Compound  Space group  expt.  Functional  εs
NaBF4  I4_1/a  -  r²SCAN  6.0
Na2AgSb  Cmcm  -  r2SCAN+rVV10  15.8
V2Zn2BaO8  P-3  -  r²SCAN  8.4
BaGeTeO6  P312  -  r²SCAN  9.7
AlOI  Pmmn  -  r2SCAN+D4  11.3
rhombohedral KIO3  -  KIO3 (P1): static permittivity = 16.85 (298 K, at 2 MHz)  HSE  9.1
IrSiP  Pmn2_1  -  r²SCAN  26.1
Rb2Te2  Pbam  -  r2SCAN+rVV10  9.2
CaGeN2  I-42d  -  r²SCAN  14.7
Ca2BaGeF2  P-3m1  -  r²SCAN  15.2
PdBrF  P2/c  -  r2SCAN+rVV10  7.6
α-Ga4GeO8  -  -  r²SCAN  10.1
SrLiN  P4_2/mmc  -  r2SCAN+rVV10  12.3
NbO2  P2_1/c  NbO2 (low-temperature tetragonal, I41/a): static permittivity = 17.5 (along c, 298 K, IR reflectance oscillator fit)  r2SCAN+rVV10  28.8
NbRb3Te4  Pnma  -  r2SCAN+rVV10  8.3
CuAg4I4Br  I-4  -  r2SCAN+rVV10  6.6